Simulation summary

According to GGA-PBE, cubic Ba4Se3O in No. 221 has a volumetric mass density of 4.910 g/cm3, a mean NN distance of 3.237 Å, a lattice constant a of 6.474 Å and a mean distance d_avg of the 6 nearest atoms from the O site of 3.237 Å.
According to PW91, a sheet of GeSnSe4 has a calculated VBM–CBM gap of 0.3 eV.
According to LDA, tetragonal Rb2TaNbO6 in No. 123 has a formation energy of -2.9 eV atom⁻¹.
According to GGA-PBE, orthorhombic HoNi5As3 in No. 63 has a lattice constant a of 3.671 Å, a lattice parameter b of 12.19 Å and a c-axis lattice parameter of 11.73 Å.